First-principles data

PET-OMat-S (machine-learned potential) run on FeRhF6 [R-3] (remark: without LO-TO splitting) finished: top zone-centre optical mode = 579 cm-1
hybrid DFT (HSE06) run on SnCdS2 [C2] finished: effective mass of electrons = 0.30 m_e